Calculated properties

| formula | system | theory | remark | Gibbs energy change under standard-state conditions at 25 °C [kJ/mol] |
|---|---|---|---|---|
| aqueous conversion of [La(SO4)(OH)(H2O)6] (distorted dodecahedral, singlet, ligand bound by 1 sulfuryl O) to [La(SO4)(OH)(H2O)4] (octahedral, singlet, ligand bound by 1 sulfuryl O) | balanced by liquid water; ligand, in any protonation state: sulfate | LC-ωPBE-D3(BJ)/SMD//B3LYP-D4 with no outer waters | not checked against measurements | -9.1 |
| the aqueous conversion of [Hf(C2H2O3)(H2O)6]²⁺ (dodecahedral, singlet, ligand bound by 1 alcohol O and 1 carboxyl O) to [Hf(C2H3O3)(OH)(H2O)4]²⁺ (pentagonal bipyramidal, singlet, ligand bound by 1 alcohol OH and 1 carboxyl O, protonated at coordinated alcohol O) | balanced by liquid water; ligand, in any protonation state: glycolate | ωB97M-V/SMD//B3LYP-D4 with no outer waters | not checked against measurements | -3.2 |
| aqueous conversion of [Mg(C6H5O2)(H2O)4]⁺ (octahedral, singlet, ligand bound by 1 phenolic O and 1 phenolic OH, protonated at coordinated phenolic O) to [Mg(C6H5O2)(H2O)3]⁺ (trigonal bipyramidal, singlet, ligand bound by 1 phenolic O and 1 phenolic OH, protonated at coordinated phenolic O) | balanced by liquid water; ligand, in any protonation state: catecholate | ωB97M-V/SMD//B3LYP-D4 with no outer waters | not checked against measurements | 15.0 |
| aqueous conversion of [Pb(C6H5O2)(H2O)2]⁺ (seesaw, singlet, ligand bound by 1 phenolic O and 1 phenolic OH, protonated at coordinated phenolic O) to [Pb(C6H5O2)(H2O)5]⁺ (pentagonal pyramidal, singlet, ligand bound by 1 phenolic O, protonated at phenolic O) | balanced by liquid water; ligand, in any protonation state: catecholate | ωB97M-V/SMD//B3LYP-D4 with 12 explicit outer waters and a learned potential's vibrations | not checked against measurements; unsure by about 10 kJ/mol | 13.0 |
| aqueous conversion of [Ru(C2H3O2)(OH)3(H2O)2] (octahedral, triplet, ligand bound by 1 carboxyl O) to [Ru(C2H3O2)(OH)3(H2O)] (trigonal bipyramidal, singlet, ligand bound by 1 carboxyl O) | balanced by liquid water; ligand, in any protonation state: acetate | ωB97M-V/SMD//B3LYP-D4 with 12 explicit outer waters and a learned potential's vibrations | not checked against measurements; unsure by about 10 kJ/mol | 24.0 |
| aqueous conversion of [Zr(C2H5O2)(OH)(H2O)5]²⁺ (distorted capped octahedral, singlet, ligand bound by 1 alcohol O, protonated at alcohol O) to [Zr(C2H5O2)(OH)(H2O)4]²⁺ (octahedral, singlet, ligand bound by 1 alcohol O, protonated at alcohol O) | balanced by liquid water; ligand, in any protonation state: ethylene glycol | LC-ωPBE-D3(BJ)/SMD//B3LYP-D4 with no outer waters | not checked against measurements | -8.1 |
| aqueous conversion of [Sn(C2H3O2)(OH)4(H2O)]⁻ (octahedral, singlet, ligand bound by 1 carboxyl O) to [Sn(C2H3O2)(OH)4]⁻ (octahedral, singlet, ligand bound by 2 carboxyl O) | balanced by liquid water; ligand, in any protonation state: acetate | ωB97M-V/SMD//B3LYP-D4 with no outer waters | not checked against measurements | -11.2 |
| aqueous conversion of [Ru(C2H7NO)(OH)(H2O)4]⁺ (octahedral, singlet, ligand bound by 1 amine N, protonated at alcohol O) to [Ru(C2H6NO)(H2O)4]⁺ (octahedral, singlet, ligand bound by 1 alcohol O and 1 amine N) | balanced by liquid water; ligand, in any protonation state: ethanolamine | ωB97M-V/SMD//B3LYP-D4 with 12 explicit outer waters and a learned potential's vibrations | not checked against measurements; unsure by about 10 kJ/mol | 7.0 |